- substitutional magnesium at the Hf site in the 180° polarization domain wall lying on (100) in Pca2_1 HfO₂, tetragonal motif maintained across the boundary, polar layers not offset, defect with charge -2 at (0, 0, 0) in the paraelectric parent cell, 51 Å² of boundary per defect, boundary motion via O ions shifting inside their own cation tetrahedra: LDA on r2SCAN+rVV10 geometries (remark: not checked against measurements; depends on the cell's width) pristine-wall migration barrier for the same area of wall 0.316 eV
- substitutional nitrogen at the O site in the 180° polarization domain wall lying on (010) in Pca2_1 ZrO₂, tetragonal order parameter of equal sign on both sides, polar layers in registry, charge q = -1, defect at (0.25, 0.25, 0.25) referred to the nonpolar parent cell, O site (CN 4), 54 Å² of wall per defect, wall moves by O shifting within its tetrahedral cation cage: LDA on r2SCAN+rVV10 geometries (remark: not checked against measurements; may be far too low, as this method favours a form midway through the step) pristine-wall migration barrier for the same area of wall 0.174 eV
- substitutional B on the Zn site at the 180° domain wall lying in the (213̄0) plane of wurtzite ZnO, an IDB* broken by a kink at every 2.5 cells, which steps forward by shifting these kinks along, carrying one defect of charge +1 on every 89 Å² of wall: PBEsol on r2SCAN+rVV10 geometries (remark: not checked against measurements) pristine-wall migration barrier for the same area of wall 0.482 eV
- substitutional Ce on the Zn site at the 180° domain wall lying in the (213̄0) plane of wurtzite ZnO, an IDB* broken by a kink at every 2.5 cells, which steps forward by shifting these kinks along, carrying one defect of charge +2 on every 89 Å² of wall: HSE06 on r2SCAN+rVV10 geometries (remark: not checked against measurements) pristine-wall migration barrier for the same area of wall 0.486 eV
- N substituting for O at the head-to-tail 90° (101) domain wall in tetragonal PbTiO₃, net defect charge -1, site x = 0.5, y = 0.5, z = 0 in the nonpolar parent's cell, 89 Å² of domain boundary per defect: PBEsol on r2SCAN+rVV10 geometries (remark: not checked against measurements; a lower bound) pristine-wall migration barrier for the same area of wall 0.047 eV